First-principles data

GFN1-xTB (tight binding) gives Al5InP2As4 [No. 156] an average volume per atom of 22.2 Å³/atom.
GGA-PBEsol gives Ca2NiO3F [No. 129] a polycrystalline transverse sound velocity of 3.342 km s⁻¹ and a θ_D^el of 492.4 K.
GLLB-SC gives I2Br [No. 5] (under uniaxial strain of +1% in the [100] direction) an average electron effective mass of 0.81 mₑ.
r2SCAN+rVV10 predicts that PtTiMoS6 [No. 156] has a calculated electronic band gap of 0.00 eV.
SCAN predicts that YCrRh6 [No. 123] has an electronic density of states near the Fermi level (within about 0.2 eV) of 0.784 states/eV per atom.
GGA-PBEsol gives EuFe5 [No. 191] a formation energy from the elements of 0.17 eV/atom.
GGA-PBEsol gives LuFeSi [No. 129] an average volume per atom of 16.2 Å³/atom.
PET-OMat-S (machine-learned potential) gives Ir2InB [Cmcm] a polycrystalline shear modulus in the Voigt-Reuss-Hill approximation of 39.79 GPa, a VRH Young's modulus of 112.1 GPa, a ν_H of 0.409, a polycrystalline P-wave velocity of 4.143 km s⁻¹, a polycrystalline transverse sound velocity of 1.626 km s⁻¹ and a θ_D^el of 227.3 K.